Calculated properties

| compound | system | theory | remark | Born effective charge Z* of Eu (average) [e] | Born effective charge Z* of Hf (average) [e] | Born effective charge Z* of O (average) [e] |
|---|---|---|---|---|---|---|
| t-HfO2:Eu (P42/nmc) with 18.8% Eu on the cation sublattice and 4.69% charge-compensating V_O on the O sublattice | zero stress, one Hf26Eu6O61 special quasirandom structure (SQS) | r2SCAN+rVV10 | the tetragonal cell is distorted, and is tetragonal only on average; the atoms moved further after the cell was relaxed, which leaves some stress; nearer to cubic than to tetragonal | 4.06 | 5.19 | -2.61 |